Sr2Cu2SiGe in Pmm2, (001) plane strained biaxially by -1%
functional: PBEsol
calculated Eg: 0.00 eV

Ge3As4 in P63/m
functional: MS2
calculated Eg: 0.00 eV

ZrSnSSe3 in P3m1
functional: HSE06@PBE
calculated Eg: 1.35 eV

BiInN2 (bismuth indium nitride) in P4/mmm
functional: PBEsol
calculated Eg: 0.00 eV

ordered Ga0.5Al0.5N in P3m1, pressurized to 12 GPa
functional: PBEsol
calculated Eg: 3.24 eV

BaS (barium sulfide) in P63/mmc
functional: PBEsol
calculated Eg: 2.26 eV
experiment: BaS (rock salt, Fm-3m): band gap = 3.78 eV (indirect)

ordered W0.5Mo0.5O3, 2D form, both in-plane lattice constants changed by -1.5%
functional: HSE06
calculated Eg: 1.07 eV

SnGeSi2O8 in Immm
functional: HSE06
calculated Eg: 4.42 eV

Zr2GeSiO8 in I-4
functional: HSE06@PBE
calculated Eg: 6.03 eV

MnP-type FeP in Pnma, (010) plane strained biaxially by +2%
functional: PBEsol
calculated Eg: 0.00 eV

Ge3Si3N8 in Pm, -1% biaxial strain in the (001) plane
functional: HSE06@PBE
calculated Eg: 4.56 eV

MgO in Fm-3m
functional: PBE+D3
calculated Eg: 4.75 eV
experiment: band gap = 7.8 eV (direct)